First-principles data

Within r²SCAN+rVV10, C<sub>14</sub>H<sub>40</sub>N<sub>12</sub>O<sub>12</sub>Pt<sub>2</sub> (space group P-1, #2) is found to have an E<sub>coh</sub> (SOC) of 4.10 eV per atom.
Within r2SCAN, Rb<sub>3</sub>OsO<sub>6</sub>H<sub>2</sub> (space group P2<sub>1</sub>/m, #11) is found to have an E<sub>coh</sub> (SOC) of 4.11 eV per atom.
TaTiLaO<sub>6</sub> (space group C2, #5) was studied in r2SCAN, where its E<sub>coh</sub> (SOC) equals 7.13 eV per atom.
TaRb<sub>3</sub>O<sub>4</sub> (space group Pnma, #62) was studied in r2SCAN, where its E<sub>coh</sub> (SOC) equals 5.06 eV per atom.
Hf<sub>2</sub>ON<sub>2</sub> (space group P1, #1) was studied in r2SCAN, where its E<sub>coh</sub> (SOC) equals 7.35 eV per atom.
Within r²SCAN+rVV10, OsRb<sub>2</sub>O<sub>2</sub>Cl<sub>4</sub> (space group I4/mmm, #139) is found to have an E<sub>coh</sub> (SOC) of 3.85 eV per atom.
Within r2SCAN, KTiTaO5 (space group Pnma) is found to have an E<sub>coh</sub> (SOC) of 6.46 eV per atom.
OsO2F3 (space group Pc) was studied in r²SCAN+rVV10, where its E<sub>coh</sub> (SOC) equals 4.32 eV per atom.
MgHfWO6 (space group P42nm) was studied in r2SCAN, where its E<sub>coh</sub> (SOC) equals 6.56 eV per atom.
Ta<sub>2</sub>CuLaO<sub>7</sub>Cl (space group P4/mmm, #123) was studied in r2SCAN, where its E<sub>coh</sub> (SOC) equals 6.44 eV per atom.
Within r2SCAN, K3PtH5 (space group P4/mbm) is found to have an E<sub>coh</sub> (SOC) of 2.59 eV per atom.
Within r2SCAN, K2PtH6 (space group Fm-3m) is found to have an E<sub>coh</sub> (SOC) of 2.80 eV per atom.
Within r2SCAN, Li4ScOsO6 (space group C2) is found to have an E<sub>coh</sub> (SOC) of 5.21 eV per atom.
Ca2MgWN4 (space group Pmn21) was studied in r2SCAN, where its E<sub>coh</sub> (SOC) equals 5.25 eV per atom.
KTaN2 (space group I-42d) was studied in r2SCAN, where its E<sub>coh</sub> (SOC) equals 5.60 eV per atom.
Within r2SCAN, HfCoCuS<sub>4</sub> (space group Imma, #74) is found to have an E<sub>coh</sub> (SOC) of 4.73 eV per atom.
Within r²SCAN+rVV10, C<sub>20</sub>H<sub>30</sub>Cl<sub>2</sub>O<sub>2</sub>P<sub>2</sub>Pt (space group P-1, #2) is found to have an E<sub>coh</sub> (SOC) of 4.55 eV per atom.
Within r2SCAN, calcium pyrotantalate (space group Cmc2<sub>1</sub>, #36) is found to have an E<sub>coh</sub> (SOC) of 6.86 eV per atom.
IrNa<sub>3</sub>Cl<sub>6</sub> (space group P2<sub>1</sub>/c, #14) was studied in r2SCAN, where its E<sub>coh</sub> (SOC) equals 3.25 eV per atom.
WKO<sub>2</sub>F<sub>3</sub> (space group Imma, #74) was studied in r2SCAN, where its E<sub>coh</sub> (SOC) equals 5.16 eV per atom.
Within r2SCAN, W<sub>3</sub>ZrK<sub>2</sub>O<sub>12</sub> (space group R-3m, #166) is found to have an E<sub>coh</sub> (SOC) of 6.12 eV per atom.
Na2Mg2WO6 (space group C2/m) was studied in r2SCAN, where its E<sub>coh</sub> (SOC) equals 5.24 eV per atom.
Within r2SCAN, HfO(SO4) (space group C2/c) is found to have an E<sub>coh</sub> (SOC) of 5.72 eV per atom.
C<sub>10</sub>H<sub>14</sub>B<sub>2</sub>Cl<sub>4</sub>N<sub>2</sub>O<sub>4</sub>Pt (space group P-1, #2) was studied in r²SCAN+rVV10, where its E<sub>coh</sub> (SOC) equals 4.73 eV per atom.